r2SCAN molecular dynamics run on cubic Si in Fd-3m, PKA on the Si sublattice, struck atom bonded to 4 Si, 24.8 eV transferred, single event, 144 atoms per cell, 0 K, initial momentum along [0.29 0 -1], 44° off the direction to a bonded atom, Si lying 4.3 Å downrange at a lateral offset of 1.4 Å finished: PKA displacement at t = 3.47 fs = 0.45 Å, PKA displacement at t = 5.26 fs = 0.67 Å, PKA displacement at t = 8.07 fs = 1.01 Å, PKA displacement at t = 11.07 fs = 1.34 Å, PKA displacement at t = 16.33 fs = 1.89 Å, PKA displacement at t = 25.16 fs = 2.77 Å